When a Si atom (in C3H9Si; bonded to 3 C, and to 3 W of the surface) of reacted SiHMe3 (split into C3H9Si (on W) and H (on W)) on bare W(110) (coverage 0.88 per nm²) is calculated with r2SCAN on r2SCAN+rVV10 geometries (remark: other products may be lower), the ground-state QTAIM charge of Si is 1.78 e, the Bader charge on Si in the core-hole state, including the charge of the hole is 0.92 e and the change in adsorbate Bader electron population from the ground state to the core-hole state (overestimates electron transfer) is 0.88.

We ran DFT (r2SCAN) on the H–P complex (Hᵢ–P_Ge) in zinc-blende Si₀.₅Ge₀.₅ (an ordered alloy, charge 0) and found that its Bader partial charge q on one silicon atom lying 0.8 Å from the defect center is 0.84 e, its Ge Bader charge averaged over 3 atoms located 2.5 Å from the center of the defect is -0.38 e, its Si Bader charge averaged over 3 atoms located 3.8 Å from the center of the defect is 0.67 e, its Si Bader charge averaged over 3 atoms located 4.0 Å from the center of the defect is 0.39 e, its Bader partial charge q on one germanium atom lying 4.5 Å from the defect center is -0.34 e and its Ge Bader charge averaged over 3 atoms located 4.7 Å from the center of the defect is -0.32 e.

When a Si atom (in Cl4H2NSi2; bonded to 3 Cl and Si) of the adsorbed product of the step O-Si(SiCl3)Cl2* + NH3 → O-Si(SiCl3)Cl(NH2)* + HCl (earlier: Si2Cl6 binds at O-H and loses Cl as HCl; SiCl3 = trichlorosilyl) on α-cristobalite SiO₂(101) with 4.9 Q³ silanols/nm² (coverage 0.61 per nm²) is calculated with r2SCAN on r2SCAN+rVV10 geometries (remark: the product may have lower forms), the ground-state QTAIM charge of Si is 1.97 e, the Bader charge on Si in the core-hole state, including the charge of the hole is 1.35 e and the change in adsorbate Bader electron population from the ground state to the core-hole state (overestimates electron transfer) is 0.08.

We ran DFT (r2SCAN) on a F-for-O substitution in zirconium(IV) silicate [I4₁/amd] (charge +1, atom: Si with 3 O at 1.59 Å and 1 F at 1.68 Å, 1.7 Å from the defect) and found that its Si Bader charge q (ground state) is 3.19 e and its Si Bader charge variation ΔQ with respect to the perfect lattice is 0.00 e.

We ran DFT (r2SCAN) on the O–N complex (Oᵢ–Nᵢ) in 4H-carborundum (4H polytype, charge -1, on the C site with 4 Si at 1.88 to 1.90 Å) and found that its Si Bader charge averaged over 2 atoms located 2.8 Å from the center of the defect is 2.75 e, its C Bader charge averaged over 3 atoms located 3.0 Å from the center of the defect is -2.71 e and its C Bader charge averaged over 2 atoms located 3.6 Å from the center of the defect is -2.73 e.

We ran r2SCAN on r2SCAN+rVV10 geometries on a surface Si atom (bonded to 3 N, and to O of the adsorbate; 0.2 Å below the adsorbate-free surface's top heavy atom) beside reacted acetic acid (split into C2H3O (on N and Si) and OH (on Si)) on bare (0001) face of beta-Si₃N₄ (coverage 0.67 per nm²) (remark: the surface is metastable, as it has a lower form; other products may be lower) and found that its ground-state QTAIM charge of Si is 3.10 e and its Bader charge on Si in the core-hole state, including the charge of the hole is 3.10 e.

When a surface Si atom (bonded to H, 4 Ni and Si; 0.2 Å above the adsorbate-free surface's top heavy atom) beside reacted PH3 (split into PH2 (on Si) and H (on Si)) on clean NiSi(010) surface (indexed in Pnma with b as the shortest axis) (coverage 0.89 per nm²) is calculated with r2SCAN on r2SCAN+rVV10 geometries (remark: the thin slab distorts; the surface is metastable, as it has a lower form; other products may be lower), the ground-state QTAIM charge of Si is 0.87 e and the Bader charge on Si in the core-hole state, including the charge of the hole is -0.04 e.

We ran r2SCAN on r2SCAN+rVV10 geometries on a surface Si atom (bonded to Cl and 2 Si, and to S of the adsorbate; 1.9 Å below the adsorbate-free surface's top heavy atom) beside reacted SO2 (inserted into a surface Si-Si bond) on Si(100)-(2×1), with one Cl on each dimer atom (coverage 0.85 per nm²) (remark: other products may be lower) and found that its ground-state QTAIM charge of Si is 0.96 e and its Bader charge on Si in the core-hole state, including the charge of the hole is -0.06 e.

When a Si atom (in SiH3; bonded to 3 H, and to Co of the surface) of reacted SiH4 (split into SiH3 (on Co) and H (on Co and Si)) on (111)-oriented CoSi₂ with a bare surface ending in the atomic planes Si, Co, Si (coverage 0.91 per nm²) is calculated with r2SCAN on r2SCAN+rVV10 geometries (remark: other products may be lower), the ground-state QTAIM charge of Si is 1.97 e, the Bader charge on Si in the core-hole state, including the charge of the hole is 1.07 e and the change in adsorbate Bader electron population from the ground state to the core-hole state (overestimates electron transfer) is 0.91.

We ran r2SCAN on r2SCAN+rVV10 geometries on a Si atom (in C3H9Si; bonded to 3 C, and to O of the surface) of reacted SiMe3Cl (split into C3H9Si (on O) and Cl (on Ir)) on Ir(111), with a quarter layer of O in fcc hollows (2×2) (coverage 0.98 per nm²) (remark: other products may be lower) and found that its ground-state QTAIM charge of Si is 2.87 e, its Bader charge on Si in the core-hole state, including the charge of the hole is 2.16 e and its change in adsorbate Bader electron population from the ground state to the core-hole state (overestimates electron transfer) is 0.46.

When the vacancy–C complex (V_O–C_N) in sinoite (disilicon dinitride oxide) (charge +1) is calculated with DFT (r2SCAN), the Bader partial charge q on one silicon atom lying 1.3 Å from the defect center is 2.79 e, the N Bader charge averaged over 2 atoms located 2.5 Å from the center of the defect is -2.30 e, the Si Bader charge averaged over 2 atoms located 2.6 Å from the center of the defect is 3.08 e, the Bader partial charge q on one nitrogen atom lying 3.0 Å from the defect center is -2.31 e, the Bader partial charge q on one nitrogen atom lying 3.2 Å from the defect center is -2.31 e and the Bader partial charge q on one nitrogen atom lying 3.3 Å from the defect center is -2.30 e.

We ran DFT (r2SCAN) on Si diffusing by the vacancy mechanism in elemental ruthenium [P6₃/mmc] (on Ru's site, paired with a vacancy of Ru) and found that its Bader charge on Si in the most stable configuration is 0.33 e, its Si magnetic moment in the lowest-energy configuration is 0.0 μ_B, its ΔV_rel (ground state) is -5.1 Å^3 and its shortest Si-Ru distance in the lowest-energy state is 2.61 angstrom.

We ran DFT (r2SCAN) on the vacancy–Si complex (V_As–Si_As) in zinc-blende gallium monoarsenide (charge 0, atom: Si with 4 Ga at 2.34 to 2.41 Å, part of the defect) and found that its Si Bader charge q (ground state) is -0.08 e.

When a Si atom (in ClH2Si; bonded to 2 H and Cl, and to 3 Mo of the surface) of the adsorbed product of the step SiH2Cl2 → SiH2Cl* + Cl* on bare Mo(110) (coverage 0.89 per nm²) is calculated with r2SCAN on r2SCAN+rVV10 geometries (remark: the product may have lower forms), the ground-state QTAIM charge of Si is 1.22 e, the Bader charge on Si in the core-hole state, including the charge of the hole is 0.32 e and the change in adsorbate Bader electron population from the ground state to the core-hole state (overestimates electron transfer) is 1.10.

When a Si atom (bonded to 3 C and Cl) of intact adsorbed SiMe3Cl on clean (110) surface of RuAl (coverage 1.00 per nm²) is calculated with r2SCAN on r2SCAN+rVV10 geometries (remark: at best metastable, as a reacted form is lower; the hole is probably overscreened in this small cell), the Bader charge on Si in the core-hole state, including the charge of the hole is 1.82 e and the change in adsorbate Bader electron population from the ground state to the core-hole state (overestimates electron transfer) is 0.50.

When silicon at a substitutional copper site at the extrinsic stacking fault on the (111) plane in copper [Fm3̄m] is calculated with DFT (r2SCAN), the net atomic charge of Si from Bader analysis, site nearest the fault plane is 0.10 e, the nearest-neighbour distance of Si at the site closest to the fault plane is 2.522 angstrom, the Bader charge of Si far from the fault is 0.10 e, the Si nearest-neighbour distance far from the fault plane is 2.521 angstrom and the relaxation volume Ω_rel in the bulk-like region distant from the fault is 0.7 Å^3.